compound; space group; case; functional; net spin moment [μB per atom]
MnBiO4; Cmmm, #65; -; HSE; 0.6
Ni4Zn; -; (110) surface slab, ~12 Å slab cut parallel to {210} of the cubic parent structure, with Co occupying the outermost Ni sites; r²SCAN; 0.6
EuAgSeF; P4/nmm, #129; (101) facet, 11.1 Å slab; GGA-PBEsol; 1.7
Ba2CrO3F; P4/nmm; (100) surface, 5.9 Å film; r2SCAN+rVV10; 0.4
La2Fe3; P-3m1, #164; (10-10) facet, 3.5 Å slab; GGA-PBEsol; 1.0
GdInO3; Pnma; (100) surface, 8.8 Å film; v2-sregTM; 1.4
MnSi2; -; (001) film, about 15 Å thick, with Sn for the outermost Si; r²SCAN; 0.5
MnFeS3; P21/m; -; HSEsol; 1.0